Calculated properties

* a shorted capacitor of polar (Pca21) Hf0.5Zr0.5O2 (001) between Ta-ended TaN(111) electrodes, 8 cation planes thick, ordered alloy, rock-salt TaN strained to fit the film, abrupt single-domain model, polarization counted from cubic fluorite, with 1/2 O added and 1/2 H added for each outermost cation at its top interface, polarized toward the top interface: r²SCAN+rVV10 (remark: not checked against measurements; an electrode reconstructed; an electrode reconstructed in the reference capacitor; includes any change in the interface's reconstruction) interfacial OH formation energy relative to the stoichiometric interface, with O2 and H2 at 0 K and no corrections -5.43 eV per OH added